* ordered GaTe0.5Se0.5 in P3m1, sheet, thickness 1 layer: DFT-LDA (remark: doubtful) valence band maximum below the vacuum level 5.56 eV
* Ba6N2BiAs in Fm-3m: PET-MAD-S 1.6+D3(BJ) (machine-learned potential) bulk modulus B 44 GPa
* In in Fm-3m, (001) facet, 12.0-Å-thick slab: DFT (PBE) (remark: doubtful) N(E) within ~0.2 eV of E_F 0.482 states/eV per atom
* SrCd2PAs in P4mm, Au_{Cd} defect, substitution level 1/12: r2SCAN+SOC (remark: doubtful: it includes the strain energy of another functional's geometry) substitution energy 0.59 eV